First-principles data

Task: estimate the DFT-r2SCAN result for AlZnSr (C2/m).
Answer: reflectivity at 450 nm 53 %, reflectivity at 550 nm 62 %, reflectivity at 633 nm 58 % and reflectivity at 650 nm 57 %

Q: What does DFT-r2SCAN give for Zn2Cu3Sr (Cmcm)?
A: The reflectivity at 450 nm is 65 %, the reflectivity at 550 nm is 71 %, the reflectivity at 633 nm is 75 % and the reflectivity at 650 nm is 75 %.

Task: estimate the DFT-r2SCAN result for Zn2FeV (I4/mmm).
Answer: reflectivity at 450 nm 49 %, reflectivity at 550 nm 52 %, reflectivity at 633 nm 51 % and reflectivity at 650 nm 51 %

Task: estimate the DFT-r2SCAN result for Sr2GaSi2 (C2/m).
Answer: reflectivity at 450 nm 41 %, reflectivity at 550 nm 40 %, reflectivity at 633 nm 37 % and reflectivity at 650 nm 36 %

Q: What does DFT-r2SCAN give for Ni6Ge2B (P-62m)?
A: The reflectivity at 450 nm is 48 %, the reflectivity at 550 nm is 53 %, the reflectivity at 633 nm is 55 % and the reflectivity at 650 nm is 54 %.

Task: estimate the DFT-r2SCAN result for MnRhAs (P-62m).
Answer: reflectivity at 450 nm 49 %, reflectivity at 550 nm 48 %, reflectivity at 633 nm 47 % and reflectivity at 650 nm 46 %

Q: What does DFT-r2SCAN give for Sc2CSb (R-3m)?
A: The reflectivity at 450 nm is 48 %, the reflectivity at 550 nm is 50 %, the reflectivity at 633 nm is 54 % and the reflectivity at 650 nm is 55 %.

Q: What does r²SCAN+rVV10 give for Sr2LaN2 (R-3m)?
A: The reflectivity at 450 nm is 25 %, the reflectivity at 550 nm is 24 %, the reflectivity at 633 nm is 24 % and the reflectivity at 650 nm is 24 %.

Q: What does DFT-r2SCAN give for Cu2MgY2 (C2/c)?
A: The reflectivity at 450 nm is 47 %, the reflectivity at 550 nm is 66 %, the reflectivity at 633 nm is 71 % and the reflectivity at 650 nm is 71 %.

Task: estimate the DFT-r2SCAN result for Ni2Y2Te (P-6m2).
Answer: reflectivity at 450 nm 40 %, reflectivity at 550 nm 39 %, reflectivity at 633 nm 40 % and reflectivity at 650 nm 40 %

Task: estimate the DFT-r2SCAN result for Cu4Pt3Ti2 (C2/m).
Answer: reflectivity at 450 nm 59 %, reflectivity at 550 nm 57 %, reflectivity at 633 nm 57 % and reflectivity at 650 nm 57 %

Q: What does DFT-r2SCAN give for Ga4Pd3ScLa2 (P-4m2)?
A: The reflectivity at 450 nm is 49 %, the reflectivity at 550 nm is 54 %, the reflectivity at 633 nm is 64 % and the reflectivity at 650 nm is 66 %.

Q: What does DFT-r2SCAN give for Zn2Au5Ag5 (C2/m)?
A: The reflectivity at 450 nm is 56 %, the reflectivity at 550 nm is 86 %, the reflectivity at 633 nm is 91 % and the reflectivity at 650 nm is 91 %.

Q: What does DFT-r2SCAN give for Sr2PtCuP2 (P-6m2)?
A: The reflectivity at 450 nm is 29 %, the reflectivity at 550 nm is 37 %, the reflectivity at 633 nm is 33 % and the reflectivity at 650 nm is 34 %.

Q: What does r²SCAN+rVV10 give for NiLa2Se (Cmcm)?
A: The reflectivity at 450 nm is 41 %, the reflectivity at 550 nm is 45 %, the reflectivity at 633 nm is 47 % and the reflectivity at 650 nm is 48 %.

Task: estimate the DFT-r2SCAN result for ordered Cu3Ga0.25Al0.75 (P4/mmm).
Answer: reflectivity at 450 nm 52 %, reflectivity at 550 nm 47 %, reflectivity at 633 nm 76 % and reflectivity at 650 nm 82 %

Q: What does DFT-r2SCAN give for InZnRhTi (F-43m)?
A: The reflectivity at 450 nm is 43 %, the reflectivity at 550 nm is 46 %, the reflectivity at 633 nm is 53 % and the reflectivity at 650 nm is 54 %.

Task: estimate the DFT-r2SCAN result for U3YP4 (Cmmm).
Answer: reflectivity at 450 nm 34 %, reflectivity at 550 nm 33 %, reflectivity at 633 nm 33 % and reflectivity at 650 nm 33 %

Task: estimate the DFT-r2SCAN result for Bi2IrZr3Hf3 (P-62m).
Answer: reflectivity at 450 nm 47 %, reflectivity at 550 nm 54 %, reflectivity at 633 nm 55 % and reflectivity at 650 nm 55 %

Task: estimate the DFT-r2SCAN result for Ag5Mg (Cmmm).
Answer: reflectivity at 450 nm 70 %, reflectivity at 550 nm 94 %, reflectivity at 633 nm 95 % and reflectivity at 650 nm 95 %

Task: estimate the DFT-r2SCAN result for Cu7Ag (Cmmm).
Answer: reflectivity at 450 nm 58 %, reflectivity at 550 nm 68 %, reflectivity at 633 nm 73 % and reflectivity at 650 nm 75 %

Task: estimate the DFT-r2SCAN result for AuLa2O4 (Cmce).
Answer: reflectivity at 450 nm 15 %, reflectivity at 550 nm 13 %, reflectivity at 633 nm 16 % and reflectivity at 650 nm 16 %

Task: estimate the DFT-r2SCAN result for Ga2CuMgSc4 (R-3m).
Answer: reflectivity at 450 nm 52 %, reflectivity at 550 nm 52 %, reflectivity at 633 nm 54 % and reflectivity at 650 nm 54 %

Q: What does DFT-r2SCAN give for Ga4IrRhY2 (Amm2)?
A: The reflectivity at 450 nm is 45 %, the reflectivity at 550 nm is 51 %, the reflectivity at 633 nm is 55 % and the reflectivity at 650 nm is 55 %.

Q: What does DFT-r2SCAN give for SrPtAuGa2 (P4/nmm)?
A: The reflectivity at 450 nm is 67 %, the reflectivity at 550 nm is 66 %, the reflectivity at 633 nm is 68 % and the reflectivity at 650 nm is 68 %.

Q: What does DFT-r2SCAN give for Au2AgTi (P4/mmm)?
A: The reflectivity at 450 nm is 49 %, the reflectivity at 550 nm is 52 %, the reflectivity at 633 nm is 61 % and the reflectivity at 650 nm is 63 %.

Q: What does DFT-r2SCAN give for Au6Pd7Ca4 (Im-3m)?
A: The reflectivity at 450 nm is 50 %, the reflectivity at 550 nm is 46 %, the reflectivity at 633 nm is 48 % and the reflectivity at 650 nm is 50 %.

Q: What does DFT-r2SCAN give for GaZnPtMn (I-4m2)?
A: The reflectivity at 450 nm is 62 %, the reflectivity at 550 nm is 54 %, the reflectivity at 633 nm is 53 % and the reflectivity at 650 nm is 53 %.

Task: estimate the DFT-r2SCAN result for Sc2PdSi3 (Fmmm).
Answer: reflectivity at 450 nm 47 %, reflectivity at 550 nm 51 %, reflectivity at 633 nm 51 % and reflectivity at 650 nm 51 %

Task: estimate the DFT-r2SCAN result for NbTi3N4 (Pm-3m).
Answer: reflectivity at 450 nm 52 %, reflectivity at 550 nm 81 %, reflectivity at 633 nm 90 % and reflectivity at 650 nm 91 %

Q: What does DFT-r2SCAN give for In3AgSc2 (Pmm2)?
A: The reflectivity at 450 nm is 46 %, the reflectivity at 550 nm is 52 %, the reflectivity at 633 nm is 53 % and the reflectivity at 650 nm is 53 %.

Task: estimate the DFT-r2SCAN result for Sc6Rh5Al7 (P63/mcm).
Answer: reflectivity at 450 nm 45 %, reflectivity at 550 nm 51 %, reflectivity at 633 nm 59 % and reflectivity at 650 nm 60 %